Simulation summary

crystal & symmetry & case & theory & ionization energy [eV] \\
\hline
ordered Sc0.5Al0.5N & - & (11-20)-oriented film, about 8 Å thick ({110} on the underlying cubic axes), with Ga for the outermost Al & DFT (PBE) & 3.72 \\
ZrGeO4 & #65 & (010) face, 13.5 Å film & DFT (r2SCAN) & 7.66 \\